An O atom (bonded to 1 In and 3 Zn; 3.02 Å from the defect) at interstitial H (charge -1; as a hydroxyl; nearest metals Zn at 2.5 Å, In at 2.6 Å, In at 2.7 Å, Zn at 2.8 Å and In at 2.8 Å) in amorphous In-Zn mixed oxide with a molar In-to-Zn ratio of 1:1 was studied in DFT-r2SCAN (remark: not checked against measurements; a learned potential made the glass; it may ionize in a larger cell; metals trap two of the electrons, and in HSE06 such forms are almost never as stable as charge +1; includes a lasting rearrangement of the glass; without the cell's charged background, about 0.2 eV higher per unit of positive charge; with the core hole its sign may differ), where its initial-state ΔBE(O 1s) vs. the O mean in the defect-free film equals 0.27 eV and its initial-state oxygen 1s core-electron binding energy minus that of the same atom without the defect equals 0.17 eV.
a free-standing wurtzite (P6_3mc) AlN(0001) slab with 2 cation layers ((2×2) surface cell of 33 Å², F⁻ added to the positive face and H⁺ to the negative face, 3 of each) was studied in HSE06 on r2SCAN+rVV10 geometries (remark: not checked against measurements; sensitive to the arrangement of H; the k-mesh can miss a band edge), where its ionization energy at the positive polar face equals 9.38 eV, its ionisation energy I of the surface with negative bound charge equals 4.80 eV, its electron affinity χ of the positively poled surface equals 5.42 eV, its electron affinity χ of the negatively poled surface equals 0.85 eV and its calculated E$_{gap}$ (counting any surface states) equals 3.95 eV.
An I atom (in HfI3; bonded to Hf; one of 3 alike) of the adsorbed product of the step Si-H* + HfI4 → Si-HfI3* + HI on Si(100)-(2×1), with one H on each dimer atom (coverage 0.85 per nm²) was studied in r2SCAN+rVV10 (remark: the product may have lower forms), where its I–Hf bond length equals 2.66 Å and its perpendicular height above the outermost heavy atom of the adsorbate-free substrate equals 3.2 Å.
Substitutional Mo solute on the Al site at a coherent (111) twin boundary in scandium trialuminide (space group Pm-3m) (mirror-related twin domains) was studied in RPBE on rescaled r2SCAN geometries (VASP) (remark: not checked against measurements), where its E$_{seg}$ at the site nearest the fault plane, negative for binding equals -0.101 eV.